DFT results

| formula | symmetry | case | method | result |
|---|---|---|---|---|
| nickel boride (Ni2B) | I4/mcm, #140 | Sc_Ni, substitution level 1/16 | OFR2 | density of states within about 0.4 eV of the Fermi energy 0.564 states/eV per atom |
| Bi2Sb4STe8 | Cm | - | r²SCAN+D3(BJ) | computed direct band gap 0.328 eV |